{"compound": "Ho2Ir2Al", "space_group": "Immm, No. 71", "method": "DFT (r2SCAN)", "crystallographic density Dx [g/cm3]": 12.45, "formation energy with respect to competing phases [meV per atom]": -24, "DOS at EF [per eV per atom]": 0.43}
{"compound": "Cu2Ga2SeS3", "space_group": "C2", "method": "DFT (r2SCAN)", "crystallographic density Dx [g/cm3]": 4.74, "formation energy with respect to competing phases [meV per atom]": 5, "cohesive energy (E_coh) [eV/atom]": 3.77}
{"compound": "Y2ZrO5", "space_group": "Cmcm, No. 63", "method": "DFT (r2SCAN)", "crystallographic density Dx [g/cm3]": 4.63, "formation energy with respect to competing phases [meV per atom]": 49, "cohesive energy (E_coh) [eV/atom]": 7.32}
{"compound": "Y4P3", "space_group": "R-3m, No. 166", "method": "rev-vdW-DF2", "crystallographic density Dx [g/cm3]": 4.33, "formation energy with respect to competing phases [meV per atom]": 23, "DOS at EF [per eV per atom]": 0.28}
{"compound": "Bi2TeS2", "space_group": "R-3m, No. 166", "method": "r2SCAN+rVV10", "crystallographic density Dx [g/cm3]": 7.00, "formation energy with respect to competing phases [meV per atom]": 87, "cohesive energy (E_coh) [eV/atom]": 3.06}
{"compound": "Zn2SiTe4", "space_group": "I-4, No. 82", "method": "DFT (r2SCAN)", "crystallographic density Dx [g/cm3]": 5.33, "formation energy with respect to competing phases [meV per atom]": 24, "cohesive energy (E_coh) [eV/atom]": 2.73}
{"compound": "PaPb3", "space_group": "Pm-3m, No. 221", "method": "DFT (r2SCAN)", "crystallographic density Dx [g/cm3]": 12.59, "formation energy with respect to competing phases [meV per atom]": -83, "cohesive energy (E_coh) [eV/atom]": 3.79, "DOS at EF [per eV per atom]": 0.91}
{"compound": "HfTaRe", "space_group": "Imma, No. 74", "method": "DFT (r2SCAN)", "crystallographic density Dx [g/cm3]": 16.39, "formation energy with respect to competing phases [meV per atom]": -40, "cohesive energy (E_coh) [eV/atom]": 7.68, "DOS at EF [per eV per atom]": 0.39}
{"compound": "Pd5P2", "space_group": "C2/c", "method": "DFT (r2SCAN)", "crystallographic density Dx [g/cm3]": 9.46, "formation energy with respect to competing phases [meV per atom]": 16, "cohesive energy (E_coh) [eV/atom]": 4.39, "DOS at EF [per eV per atom]": 0.28}
{"compound": "Rh7Sn3H2", "space_group": "Cmmm, No. 65", "method": "DFT (r2SCAN)", "crystallographic density Dx [g/cm3]": 11.28, "formation energy with respect to competing phases [meV per atom]": 28, "cohesive energy (E_coh) [eV/atom]": 4.68, "DOS at EF [per eV per atom]": 0.53}
{"compound": "Zn3Al2Te6", "space_group": "C2, No. 5", "method": "DFT (r2SCAN)", "crystallographic density Dx [g/cm3]": 5.09, "formation energy with respect to competing phases [meV per atom]": 10, "cohesive energy (E_coh) [eV/atom]": 2.85}
{"compound": "Ca2GaSi3", "space_group": "Imm2, No. 44", "method": "DFT (r2SCAN)", "crystallographic density Dx [g/cm3]": 3.14, "formation energy with respect to competing phases [meV per atom]": 18, "cohesive energy (E_coh) [eV/atom]": 3.97, "DOS at EF [per eV per atom]": 0.30}